DFT results

Task: estimate the PBEsol result for indium at the zirconium position in tetragonal dizirconium silicide (space group #140) (1 in 16).
Answer: electronic density of states near the Fermi level (within about 0.4 eV) 0.625 states/eV per atom

Task: estimate the PBEsol result for orthorhombic silver indium telluride (010) (space group #33) (9.1 Å film).
Answer: surface energy per unit area 0.26 J m-2

Task: estimate the SCAN+rVV10 result for orthorhombic KPbF2Br (110) (space group #63) (10.8 Å film).
Answer: calculated E_gap 4.26 eV

Q: What does HSE12s give for rhombohedral BaTiH4 (11-20) (space group #166) (5.2 Å film) (remark: doubtful)?
A: The calculated E_gap is 0.22 eV.

Task: estimate the PET-OMat-S (machine-learned potential) result for monoclinic Hf3Zr3P2As2 (space group #8) (remark: doubtful: it relaxed to a cell whose proportions differ from the given one's by over 8%).
Answer: formation energy per atom -0.91 eV/atom

Task: estimate the PBEsol result for monoclinic Cs4RhO4 (space group #12) (remark: without LO-TO splitting).
Answer: ω_max(Γ) 635 cm⁻¹

Q: What does PBEsol give for tetragonal MoGaO4 (space group #88)?
A: The net magnetization is 0.17 Bohr magnetons per atom.

Task: estimate the PET-OMat-S (machine-learned potential) result for a neutral silicon-on-manganese antisite defect (site 3 of 3) in tetragonal Mn4Fe2GeSi (space group #115) (32-atom cell, from the pure elements).
Answer: energy of formation 1.30 eV